Within DFT-r2SCAN, Ag$_{2}$SiS$_{3}$ in P2$_{1}$/c, No. 14 is found to have a static permittivity of 10.4.
In the lab, Mg3V2O8 (Cmce) shows a static permittivity of 9.1 (orthorhombic, ceramic, microwave frequency, sintered at 1050 C). Mg$_{3}$V$_{2}$O$_{8}$ (magnesium orthovanadate) in Cmce, No. 64 was studied in r2SCAN+rVV10, where its static permittivity equals 8.8.
ordered CaTe$_{0.8}$S$_{0.2}$ in Immm, No. 71 was studied in DFT-r2SCAN, where its static permittivity equals 19.9.
CaAl$_{2}$O$_{4}$ (monocalcium aluminate) in P2$_{1}$/m, No. 11 was studied in DFT-r2SCAN, where its static permittivity equals 9.8.